Calculated properties

r2SCAN meta-GGA predicts that Na2BaSiTe4 (I-42m) has a hole effective mass (harmonic mean over directions) of 0.734 m0. HSE06 hybrid DFT predicts that Al3AsInSb3 (Cm) has a hole effective mass (harmonic mean over directions) of 0.186 m0 and a ΔE_mix vs. I-42m In4AsSb3 and I-42m Al4AsSb3 of 3.534 meV atom⁻¹.